Computed values

## BeLiAs in #194
WC results
density of states within about 0.2 eV of the Fermi level: 0.120 states/eV per atom

## Zn<sub>2</sub>Ag<sub>2</sub>Y in #139, +2.4% biaxial strain in the (110) plane
DFT-PBEsol results
density of states within about 0.2 eV of the Fermi level: 0.540 states/eV per atom
energy relative to the unstrained cell: 10.60 meV/atom
mean in-plane stress, positive in tension: 3.722 GPa

## Si<sub>3</sub>C in #164, +1% uniaxial strain along [11-20]
DFT-PBEsol results
density of states within about 0.2 eV of the Fermi level: 0.203 states/eV per atom
energy relative to the unstrained cell: 0.473 meV/atom
uniaxial stress, positive in tension: 1.307 GPa

## RhCuAl6 in Fm-3m
SCAN results
remark: doubtful
density of states within about 0.2 eV of the Fermi level: 0.369 states/eV per atom

## Zn<sub>2</sub>PtZr in #63
DFT-PBEsol results
density of states within about 0.2 eV of the Fermi level: 0.342 states/eV per atom
shear modulus (Hill average): 56.51 GPa
Young's modulus (Hill average): 149.7 GPa
Poisson's ratio (Hill average): 0.325
longitudinal speed of sound in a polycrystal: 4.499 km/s
transverse speed of sound in a polycrystal: 2.292 km/s

## Sc<sub>2</sub>GeTe in #194
DFT-r2SCAN results
density of states within about 0.2 eV of the Fermi level: 0.159 states/eV per atom

## B19 PtV, -1.6% uniaxial strain along [010]
r2SCAN+SOC results
density of states within about 0.2 eV of the Fermi level: 0.952 states/eV per atom
mean Fermi velocity: 3.170 10⁵ m/s
energy relative to the unstrained cell: 5.905 meV/atom
uniaxial stress, positive in tension: -8.586 GPa

## Ti<sub>2</sub>CSi MAX phase
optB86b-vdW results
remark: doubtful
density of states within about 0.2 eV of the Fermi level: 0.387 states/eV per atom

## CuZr3N in Pmmm
GAM results
density of states within about 0.2 eV of the Fermi level: 0.735 states/eV per atom

## Al<sub>2</sub>Ga<sub>3</sub>Y in #164
DFT-PBEsol results
density of states within about 0.2 eV of the Fermi level: 0.206 states/eV per atom
Drude plasma energy (mean over directions): 4.574 eV
Drude plasma energy (in the basal plane): 5.011 eV
Drude plasma energy (along c): 3.539 eV
resistivity times mean free path, ρλ (mean over directions): 23.29 10⁻¹⁶ Ω m²
resistivity times mean free path, ρλ (in the basal plane): 20.52 10⁻¹⁶ Ω m²

## ZrTe<sub>2</sub> (zirconium(IV) telluride) in #166
DFT (LDA) results
density of states within about 0.2 eV of the Fermi level: 0.319 states/eV per atom

## AgIrCaBaN in #74
AM05 results
density of states within about 0.2 eV of the Fermi level: 0.425 states/eV per atom

## IrTiGeSi in #99
r2SCAN+SOC results
density of states within about 0.2 eV of the Fermi level: 0.528 states/eV per atom
mean Fermi velocity: 3.790 10⁵ m/s

## IrCo<sub>3</sub>Nb<sub>4</sub> in #139, -1.5% uniaxial strain along [110]
DFT (LDA) results
density of states within about 0.2 eV of the Fermi level: 0.920 states/eV per atom
energy relative to the unstrained cell: 0.832 meV/atom
uniaxial stress, positive in tension: -1.183 GPa

## ordered Hf<sub>0.5</sub>Ti<sub>1.5</sub>Zn in #99, on the lattice of HfTi3Cu2
DFT-HSE06 results
density of states within about 0.2 eV of the Fermi level: 0.645 states/eV per atom

## HfSc<sub>4</sub>Mg<sub>3</sub> in #123
DFT-HSE06 results
density of states within about 0.2 eV of the Fermi level: 0.611 states/eV per atom

## PdFe<sub>7</sub> in #166
rSCAN results
density of states within about 0.2 eV of the Fermi level: 0.479 states/eV per atom
spin polarisation near the Fermi level: -50.81 %
largest spin moment on one atom: 2.979 μB

## Ga<sub>4</sub>InAsSb<sub>4</sub> in #160
DFT-HSE06 results
density of states within about 0.2 eV of the Fermi level: 0.026 states/eV per atom

## ZrMo3CN3 in P3m1, on the lattice of TiMo3CN3
OFR2 results
density of states within about 0.2 eV of the Fermi level: 0.370 states/eV per atom

## PdPtFe<sub>2</sub> in #123
DFT-HSE06 results
density of states within about 0.2 eV of the Fermi level: 0.393 states/eV per atom
spin polarisation near the Fermi level: -58.99 %
largest spin moment on one atom: 3.525 μB

## HfTi<sub>3</sub>CN<sub>3</sub> in #123
r2SCAN+SOC results
density of states within about 0.2 eV of the Fermi level: 0.377 states/eV per atom

## Ni3Sn in P63/mmc, +0.8% biaxial strain in the (0001) plane
DFT-HSE06 results
density of states within about 0.2 eV of the Fermi level: 0.329 states/eV per atom
energy relative to the unstrained cell: 1.725 meV/atom
mean in-plane stress, positive in tension: 2.661 GPa

## Sn<sub>2</sub>ZnY in #129, +0.5% biaxial strain in the (001) plane
DFT-PBEsol results
density of states within about 0.2 eV of the Fermi level: 0.415 states/eV per atom
energy relative to the unstrained cell: 0.435 meV/atom
mean in-plane stress, positive in tension: 0.655 GPa

## ZrNbGe2Sb2 in P4mm
DFT-PBEsol results
density of states within about 0.2 eV of the Fermi level: 0.293 states/eV per atom

## VPd in Pmma, +0.75% uniaxial strain along [100]
DFT-PBEsol results
density of states within about 0.2 eV of the Fermi level: 1.234 states/eV per atom
mean Fermi velocity: 2.736 10⁵ m/s
energy relative to the unstrained cell: 0.731 meV/atom
uniaxial stress, positive in tension: 2.106 GPa

## tetragonal IrV, +5.4% shear strain between [110] and [001]
DFT-r2SCAN results
density of states within about 0.2 eV of the Fermi level: 1.038 states/eV per atom
mean Fermi velocity: 4.518 10⁵ m/s
energy relative to the unstrained cell: 19.66 meV/atom
shear stress: 8.389 GPa

## MoHf<sub>2</sub>Ta<sub>2</sub>P<sub>5</sub> in #187, on the lattice of Ta2Nb2MoP5
DFT-PBEsol results
density of states within about 0.2 eV of the Fermi level: 0.563 states/eV per atom

## CdAu<sub>2</sub>GeSe<sub>2</sub>Te<sub>2</sub> in #42
r2SCAN+rVV10 results
density of states within about 0.2 eV of the Fermi level: 0.075 states/eV per atom

## TaRu2Cu in Fm-3m
DFT-r2SCAN results
density of states within about 0.2 eV of the Fermi level: 1.276 states/eV per atom
mean Fermi velocity: 2.950 10⁵ m/s
Drude plasma energy (mean over directions): 5.435 eV
resistivity times mean free path, ρλ (mean over directions): 6.588 10⁻¹⁶ Ω m²

## Ga<sub>2</sub>RhRu in #123
BEEF-vdW results
density of states within about 0.2 eV of the Fermi level: 0.383 states/eV per atom
mean Fermi velocity: 5.758 10⁵ m/s
shear modulus (Hill average): 86.34 GPa
Young's modulus (Hill average): 224.3 GPa
elastic constant C11: 298.9 GPa
elastic constant C12: 127.2 GPa

## Ag<sub>4</sub>Au in #87, at 10 GPa
DFT-HSE06 results
density of states within about 0.2 eV of the Fermi level: 0.204 states/eV per atom

## InWTi<sub>2</sub> in #123, +3% uniaxial strain along [110]
DFT-PBEsol results
density of states within about 0.2 eV of the Fermi level: 0.655 states/eV per atom
mean Fermi velocity: 3.314 10⁵ m/s
energy relative to the unstrained cell: 9.385 meV/atom
uniaxial stress, positive in tension: 5.964 GPa